Simulation summary

formula & symmetry & case & functional & result \\
\hline
germanium monoselenide & P6$_3$/mmc, no. 194 & -2.4% biaxial strain in the (10-10) plane & optB88-vdW & density of states within about 0.2 eV of the Fermi level 0.172 states/eV per atom; mean Fermi velocity 4.051 10⁵ m/s \\
Mg2HfAl & P4/mmm & - & HSE06 hybrid DFT & density of states within about 0.2 eV of the Fermi level 0.325 states/eV per atom; mean Fermi velocity 6.651 10⁵ m/s; shear modulus (Hill average) 49.99 GPa; Young's modulus (Hill average) 122.9 GPa; elastic constant C11 114.7 GPa; elastic constant C12 75.65 GPa \\